Crystal	Symmetry	Case	Functional	Remark	Magnetic moment [μB per atom]
La2Ni4CoSi3	P-4m2	+5.4% shear strain between [100] and [001]	DFT-r2SCAN	-	0.23
Ti3Se4	C2/m	+1.2% shear strain between [010] and [001]	DFT-r2SCAN	doubtful	0.06
Ca2IrGaO6	C2/m	-	DFT-r2SCAN	-	0.20
Pb2V3O8	C2/m	at the lattice parameters of Pb2Ti3O8	DFT-PBEsol	-	0.23
CoPd2Zn	P4mm	(001) biaxial strain, ε = -0.75%	DFT-PBEsol	-	0.45
CuAl2O4	P-42m	-	PBEsol+SOC	-	0.14
Mg2NiO3	P-3m1	-	DFT-HSE06	-	0.33
TiVO4	Pmmm	-	DFT-r2SCAN	-	0.17